Computed values

GeBiTe3 (P-31m), atomically thin sheet, 2 layers
functional: PET-MAD-S 1.6+D3(BJ) (machine-learned potential)
energy of cleavage: 0.31 J/m²

Te2As2Se (R-3m), atomically thin sheet, 3 layers
functional: HSE06+D3
energy of cleavage: 0.27 J/m²

AgP2VS6 (P2/c), atomically thin sheet, 2 layers
functional: rVV10
remark: not the ground state
energy of cleavage: 0.36 J/m²

TiSn2S6 (P-31m), atomically thin sheet, 1 layer
functional: rev-vdW-DF2
energy of cleavage: 0.30 J/m²

ZrTiSnS6 (R3), atomically thin sheet, 2 layers
functional: rVV10
remark: doubtful: the cells may differ in a second way, such as a distortion that only some of them made, so their differences needn't come from the stated change
energy of cleavage: 0.38 J/m²

InGeS3 (P-31m), atomically thin sheet, 1 layer
functional: r2SCAN+D3(BJ)-ATM
energy of cleavage: 0.22 J/m²

manganese disulfide (P-3m1), atomically thin sheet, 1 layer
functional: DFT-LDA
energy of cleavage: 0.32 J/m²

scandium tantalate (P2/m), atomically thin sheet, 1 layer
functional: MACE-MPA-0+D3(BJ) (machine-learned potential)
energy of cleavage: 0.48 J/m²

ordered InSe0.75S0.25 (P2/m), atomically thin sheet, 2 layers
functional: PET-OMAD-S+D3(BJ) (machine-learned potential)
energy of cleavage: 0.52 J/m²

Hf2Zr3Se10 (C2/m), sheet, 1 layer
functional: r2SCAN+D3(BJ)
energy of cleavage: 0.36 J/m²

nickel selenide (P-3m1), atomically thin sheet, 1 layer
functional: BEEF-vdW
energy of cleavage: 0.24 J/m²

BiSbSeTe2 (Cm), atomically thin sheet, 2 layers
functional: PET-OMat-S+D3(BJ) (machine-learned potential)
energy of cleavage: 0.40 J/m²

GeSeTe (P3m1), sheet, 3 layers
functional: DFT-LDA
energy of cleavage: 0.33 J/m²

lead(II) oxide (Pnma), atomically thin sheet, 1 layer
functional: vdW-DF
energy of cleavage: 0.28 J/m²

astatine (Cmce), atomically thin sheet, 4 layers
functional: HSE06+D3
energy of cleavage: 0.16 J/m²

MnRuSe2 (P-4m2), atomically thin sheet, 2 layers
functional: rVV10
energy of cleavage: 0.50 J/m²